compound & symmetry & case & functional & remark & threshold defect concentration (lowering the lattice thermal conductivity at 300 K by 10%) [cm⁻³] & threshold defect concentration (lowering the lattice thermal conductivity at 300 K by 50%) [cm⁻³] \\
\hline
4H-SiC & P63mc & arsenic interstitial, 4H host, orientation-averaged, defect in the +5 charge state, scattering by free electrons and holes omitted & HSE06 (partly with r2SCAN force constants) + T-matrix and Boltzmann transport & the same calculation in r2SCAN missed its lab check on dopants that give free carriers; the defect's scattering is probably a little low; from a small supercell, whose images affect the defect strongly & 2.9e+18 & 4.4e+19 \\